An O vacancy (charge +2; 3.3 Å into the amorphous HfO2 from the interface; nearest its centre are O at 2.2 Å, O at 2.3 Å and O at 2.4 Å) in a stack of a-HfO₂/a-InGaZnO₄ stack was studied in PBEsol on HSE06 geometries (remark: atoms' shifts narrowly missed their lab check; one small model of the interface), where its initial-state O 1s binding-energy shift caused by the defect (one atom 2.2 Å from the defect's centre) equals 0.51 eV, its initial-state O 1s binding-energy shift caused by the defect (one atom 2.3 Å from the defect's centre) equals 0.54 eV, its initial-state O 1s binding-energy shift caused by the defect (one atom 2.4 Å from the defect's centre) equals 0.53 eV, its initial-state Hf 4f binding-energy shift caused by the defect (one atom 2.4 Å from the defect's centre) equals 0.19 eV, its initial-state Hf 4f binding-energy shift caused by the defect (mean over 2 atoms 2.5 Å from the defect's centre) equals 0.25 eV and its initial-state O 1s binding-energy shift caused by the defect (one atom 2.5 Å from the defect's centre) equals 0.51 eV.
Within PBEsol on HSE06 geometries, an O vacancy with 2 Al in place of 2 Hf beside it (charge 0; 1.1 Å into the amorphous HfO2 from the interface; nearest its centre are O at 1.0 Å, Al at 1.4 Å and O at 1.4 Å) in a stack of a-HfO₂/a-In₃GaZn₂O₈ stack (remark: atoms' shifts narrowly missed their lab check; one small model of the interface; includes a wider rearrangement of the stack; atoms move off their sites) is found to have an initial-state O 1s binding-energy shift caused by the defect (one atom 3.0 Å from the defect's centre, the higher in value of 2 sorts there) of -0.22 eV, an initial-state O 1s binding-energy shift caused by the defect (one atom 3.1 Å from the defect's centre) of -0.19 eV, an initial-state Zn 2p binding-energy shift caused by the defect (one atom 3.4 Å from the defect's centre) of 0.94 eV, an initial-state O 1s binding-energy shift caused by the defect (one atom 3.5 Å from the defect's centre) of -0.55 eV, an initial-state O 1s binding-energy shift caused by the defect (one atom 3.7 Å from the defect's centre) of 0.53 eV and an initial-state Hf 4f binding-energy shift caused by the defect (one atom 3.7 Å from the defect's centre) of 0.00 eV.
Within PBEsol on r²SCAN geometries, an O vacancy (4.2 Å into the monoclinic ZrO2(010) from the electrode's outer plane; nearest its centre are O at 1.6 Å, Zr at 2.2 Å and Zr at 2.3 Å) in a stack of monoclinic ZrO₂(010) sandwiched between TiN(001) electrodes with an excess of 5.5 O atoms/nm² (remark: atoms' shifts narrowly missed their lab check; one small model of the interface) is found to have an initial-state O 1s binding-energy shift caused by the defect (mean over 2 atoms 2.6 Å from the defect's centre) of 0.18 eV, an initial-state O 1s binding-energy shift caused by the defect (one atom 2.8 Å from the defect's centre) of -0.05 eV, an initial-state O 1s binding-energy shift caused by the defect (one atom 2.9 Å from the defect's centre) of 0.13 eV, an initial-state O 1s binding-energy shift caused by the defect (one atom 3.4 Å from the defect's centre) of -0.01 eV, an initial-state Zr 3d binding-energy shift caused by the defect (one atom 3.5 Å from the defect's centre, the lower in value of 2 sorts there) of 0.09 eV and an initial-state Zr 3d binding-energy shift caused by the defect (one atom 3.5 Å from the defect's centre, the higher in value of 2 sorts there) of 0.19 eV.
Within PBEsol on HSE06 geometries, interstitial H (charge -1; 3.5 Å into the amorphous SiO2 from the interface; nearest its centre are H at 0.0 Å, Si at 1.5 Å and O at 2.2 Å) in a stack of SiO₂/4H-SiC(11-20) system with nitrogen incorporation (remark: atoms' shifts narrowly missed their lab check; one small model of the interface) is found to have an initial-state O 1s binding-energy shift caused by the defect (one atom 3.6 Å from the defect's centre) of -0.67 eV, an initial-state Si 2p binding-energy shift caused by the defect (one atom 3.7 Å from the defect's centre) of -0.53 eV and an initial-state O 1s binding-energy shift caused by the defect (mean over 2 atoms 3.8 Å from the defect's centre) of -0.59 eV.
Within PBEsol on HSE06 geometries, an O vacancy (charge +2; 1.9 Å into the amorphous Al2O3 from the interface; nearest its centre are O at 2.0 Å, Al at 2.2 Å and Al at 2.3 Å) in a stack of a-Al₂O₃/a-InGa₃Zn₂O₈ stack (remark: atoms' shifts narrowly missed their lab check; one small model of the interface) is found to have an initial-state O 1s binding-energy shift caused by the defect (one atom 2.0 Å from the defect's centre) of 0.92 eV, an initial-state Al 2p binding-energy shift caused by the defect (one atom 2.2 Å from the defect's centre) of 1.11 eV, an initial-state Al 2p binding-energy shift caused by the defect (one atom 2.3 Å from the defect's centre) of 0.76 eV, an initial-state O 1s binding-energy shift caused by the defect (one atom 2.5 Å from the defect's centre) of 0.97 eV, an initial-state O 1s binding-energy shift caused by the defect (one atom 2.7 Å from the defect's centre) of 1.12 eV and an initial-state O 1s binding-energy shift caused by the defect (one atom 2.8 Å from the defect's centre, the lower in value of 2 sorts there) of 0.76 eV.
An O vacancy with added 2 H (charge +2; 5.9 Å into the amorphous InGa3Zn2O8 from the interface; nearest its centre are H at 1.0 Å, O at 1.7 Å and H at 1.8 Å) in a stack of a-HfO₂/a-InGa₃Zn₂O₈ stack was studied in PBEsol on HSE06 geometries (remark: atoms' shifts narrowly missed their lab check; one small model of the interface; includes a wider rearrangement of the stack; atoms move off their sites; the passivant doesn't stay bonded at the defect), where its initial-state O 1s binding-energy shift caused by the defect (one atom 4.4 Å from the defect's centre) equals 0.39 eV.
Al on W's site (in the electrode's outer plane; nearest its centre are Al at 0.0 Å, O at 1.8 Å and W at 2.6 Å) in a stack of W(110)/a-HfO₂/W(110) (+6.2 O/nm²) was studied in PBEsol on r²SCAN geometries (remark: atoms' shifts narrowly missed their lab check; one small model of the interface; the stack has a lower, rebuilt form), where its initial-state O 1s binding-energy shift caused by the defect (one atom 2.8 Å from the defect's centre) equals -0.51 eV, its initial-state W 4f binding-energy shift caused by the defect (one atom 2.9 Å from the defect's centre) equals -0.08 eV, its initial-state W 4f binding-energy shift caused by the defect (one atom 3.0 Å from the defect's centre) equals 0.02 eV, its initial-state W 4f binding-energy shift caused by the defect (one atom 3.1 Å from the defect's centre) equals 0.04 eV, its initial-state O 1s binding-energy shift caused by the defect (one atom 3.2 Å from the defect's centre) equals 0.11 eV and its initial-state O 1s binding-energy shift caused by the defect (one atom 3.3 Å from the defect's centre) equals -0.04 eV.
An O dangling bond (backed by one Si) (charge 0; spin moment 1 μB; 0.7 Å into the amorphous SiO2 from the interface; nearest its centre are O at 0.0 Å, Si at 1.6 Å and O at 3.1 Å) in a stack of model structure 2 for the SiO₂-on-Si(111) system was studied in PBEsol on HSE06 geometries (remark: atoms' shifts narrowly missed their lab check; one small model of the interface; not converged with the cell's size), where its initial-state O 1s binding-energy shift caused by the defect (one atom 3.4 Å from the defect's centre, the lower in value of 2 sorts there) equals -0.35 eV, its initial-state O 1s binding-energy shift caused by the defect (one atom 3.4 Å from the defect's centre, the higher in value of 2 sorts there) equals -0.17 eV, its initial-state Si 2p binding-energy shift caused by the defect (one atom 3.5 Å from the defect's centre) equals -0.34 eV, its initial-state Si 2p binding-energy shift caused by the defect (one atom 3.6 Å from the defect's centre) equals -0.10 eV, its initial-state O 1s binding-energy shift caused by the defect (one atom 3.8 Å from the defect's centre, the lower in value of 2 sorts there) equals -0.30 eV and its initial-state O 1s binding-energy shift caused by the defect (mean over 2 atoms 3.8 Å from the defect's centre, the higher in value of 2 sorts there) equals -0.08 eV.
Interstitial H (charge -1; 0.2 Å into the amorphous HfO2 from the interface; nearest its centre are H at 0.0 Å, Hf at 1.9 Å and Hf at 2.0 Å) in a stack of a-HfO₂/a-Al₂O₃ stack was studied in PBEsol on HSE06 geometries (remark: atoms' shifts narrowly missed their lab check; one small model of the interface; includes a wider rearrangement of the stack), where its initial-state O 1s binding-energy shift caused by the defect (one atom 2.4 Å from the defect's centre, the highest in value of 4 sorts there) equals -0.02 eV, its initial-state O 1s binding-energy shift caused by the defect (one atom 2.6 Å from the defect's centre) equals -0.19 eV, its initial-state Al 2p binding-energy shift caused by the defect (one atom 2.7 Å from the defect's centre) equals -0.24 eV, its initial-state O 1s binding-energy shift caused by the defect (one atom 2.9 Å from the defect's centre) equals -0.17 eV, its initial-state O 1s binding-energy shift caused by the defect (one atom 3.1 Å from the defect's centre) equals -0.11 eV and its initial-state Al 2p binding-energy shift caused by the defect (one atom 3.2 Å from the defect's centre, the lower in value of 2 sorts there) equals -0.16 eV.
A Ga dangling bond (backed by three N) with Ge in place of the Ga (charge +2; 1.2 Å into the GaN from the interface at the Ga face (0001) of GaN; nearest its centre are Ge at 0.0 Å, N at 1.8 Å and N at 1.8 Å) in a stack of SiO₂/GaN system (polar GaN orientations) was studied in PBEsol on HSE06 geometries (remark: atoms' shifts narrowly missed their lab check; one small model of the interface), where its initial-state O 1s binding-energy shift caused by the defect (one atom 3.6 Å from the defect's centre) equals 0.94 eV and its initial-state N 1s binding-energy shift caused by the defect (one atom 3.6 Å from the defect's centre) equals 0.83 eV.
Within PBEsol on HSE06 geometries, interstitial O (charge -2; 1.4 Å into the amorphous SiO2 from the interface; nearest its centre are O at 0.0 Å, Si at 1.6 Å and Hf at 2.0 Å) in a stack of a-HfO₂/a-SiO₂ stack (remark: atoms' shifts narrowly missed their lab check; one small model of the interface; includes a wider rearrangement of the stack) is found to have an initial-state O 1s binding-energy shift caused by the defect (mean over 2 atoms 3.5 Å from the defect's centre) of -0.25 eV, an initial-state Hf 4f binding-energy shift caused by the defect (one atom 3.8 Å from the defect's centre) of -0.32 eV and an initial-state Si 2p binding-energy shift caused by the defect (one atom 4.0 Å from the defect's centre) of -0.49 eV.
An O vacancy (charge 0; 1.2 Å into the amorphous Al2O3 from the interface; nearest its centre are Al at 1.6 Å, Al at 1.7 Å and Al at 1.7 Å) in a stack of a-Al₂O₃/a-In₃GaZn₂O₈ stack was studied in PBEsol on HSE06 geometries (remark: atoms' shifts narrowly missed their lab check; one small model of the interface), where its initial-state O 1s binding-energy shift caused by the defect (one atom 3.4 Å from the defect's centre) equals -0.10 eV, its initial-state O 1s binding-energy shift caused by the defect (one atom 3.5 Å from the defect's centre) equals -0.03 eV, its initial-state Al 2p binding-energy shift caused by the defect (one atom 3.5 Å from the defect's centre) equals 0.08 eV and its initial-state In 3d binding-energy shift caused by the defect (one atom 3.6 Å from the defect's centre) equals 0.21 eV.
Within PBEsol on HSE06 geometries, an O vacancy (charge +2; 1.9 Å into the amorphous SiO2 from the interface; nearest its centre are O at 1.1 Å, Si at 1.7 Å and O at 2.3 Å) in a stack of orthorhombic Hf₀.₅Zr₀.₅O₂(100)/amorphous SiO₂ stack (remark: atoms' shifts narrowly missed their lab check; one small model of the interface; the alloy is an ordered stand-in; includes a wider rearrangement of the stack; atoms move off their sites; the defect has rebonded away from its first site) is found to have an initial-state O 1s binding-energy shift caused by the defect (one atom 2.7 Å from the defect's centre) of 0.24 eV, an initial-state Si 2p binding-energy shift caused by the defect (one atom 2.9 Å from the defect's centre) of 0.46 eV, an initial-state O 1s binding-energy shift caused by the defect (one atom 3.0 Å from the defect's centre) of 0.32 eV, an initial-state O 1s binding-energy shift caused by the defect (one atom 3.2 Å from the defect's centre, the 3rd highest in value of 3 sorts there) of 0.34 eV, an initial-state O 1s binding-energy shift caused by the defect (one atom 3.2 Å from the defect's centre, the 2nd highest in value of 3 sorts there) of 0.68 eV and an initial-state O 1s binding-energy shift caused by the defect (one atom 3.2 Å from the defect's centre, the highest in value of 3 sorts there) of 0.84 eV.
A Si dangling bond (backed by two Si and one O) (charge -1; 0.1 Å into the Si from the Si/SiO2 interface at the channel's lower face; nearest its centre are Si at 0.0 Å, O at 1.7 Å and Si at 2.4 Å) in a stack of Hf₀.₅Zr₀.₅O₂/SiO₂/Si(001) was studied in PBEsol on HSE06 geometries (remark: atoms' shifts narrowly missed their lab check; one small model of the interface), where its initial-state O 1s binding-energy shift caused by the defect (one atom 4.0 Å from the defect's centre, the higher in value of 2 sorts there) equals 0.00 eV, its initial-state Si 2p binding-energy shift caused by the defect (mean over 3 atoms 4.0 Å from the defect's centre) equals -0.31 eV, its initial-state Si 2p binding-energy shift caused by the defect (one atom 4.1 Å from the defect's centre) equals -0.28 eV, its initial-state O 1s binding-energy shift caused by the defect (one atom 4.2 Å from the defect's centre, the lower in value of 2 sorts there) equals -0.23 eV, its initial-state O 1s binding-energy shift caused by the defect (one atom 4.2 Å from the defect's centre, the higher in value of 2 sorts there) equals -0.17 eV and its initial-state O 1s binding-energy shift caused by the defect (one atom 4.3 Å from the defect's centre) equals -0.15 eV.
Within PBEsol on HSE06 geometries, N on O's site with added H (charge 0; 6.8 Å into the amorphous InGaZn4O7 from the interface; nearest its centre are H at 1.4 Å, N at 1.4 Å and O at 1.6 Å) in a stack of a-Al₂O₃/a-InGaZn₄O₇ stack (remark: atoms' shifts narrowly missed their lab check; one small model of the interface; includes a wider rearrangement of the stack) is found to have an initial-state O 1s binding-energy shift caused by the defect (one atom 3.7 Å from the defect's centre) of 0.01 eV, an initial-state O 1s binding-energy shift caused by the defect (one atom 3.8 Å from the defect's centre, the lower in value of 2 sorts there) of -0.16 eV, an initial-state O 1s binding-energy shift caused by the defect (one atom 3.8 Å from the defect's centre, the higher in value of 2 sorts there) of 0.07 eV, an initial-state In 3d binding-energy shift caused by the defect (one atom 3.8 Å from the defect's centre) of 0.01 eV and an initial-state Zn 2p binding-energy shift caused by the defect (one atom 4.4 Å from the defect's centre) of 0.06 eV.
Within PBEsol on HSE06 geometries, an As dangling bond (backed by one As, one Ga and one In) with added F (charge -2; at the interface; nearest its centre are As at 1.4 Å, F at 1.4 Å and O at 2.7 Å) in a stack of Al₂O₃ on the As-terminated (001) face of In₀.₅Ga₀.₅As (remark: atoms' shifts narrowly missed their lab check; one small model of the interface; the alloy is an ordered stand-in; the passivant doesn't stay bonded at the defect; the defect has rebonded away from its first site) is found to have an initial-state O 1s binding-energy shift caused by the defect (one atom 3.2 Å from the defect's centre) of -0.54 eV, an initial-state Al 2p binding-energy shift caused by the defect (one atom 3.3 Å from the defect's centre) of -0.36 eV, an initial-state As 3d binding-energy shift caused by the defect (one atom 3.4 Å from the defect's centre) of -0.52 eV, an initial-state Ga 2p binding-energy shift caused by the defect (one atom 3.5 Å from the defect's centre) of -0.56 eV, an initial-state As 3d binding-energy shift caused by the defect (one atom 3.6 Å from the defect's centre) of -0.31 eV and an initial-state O 1s binding-energy shift caused by the defect (one atom 3.7 Å from the defect's centre) of -0.82 eV.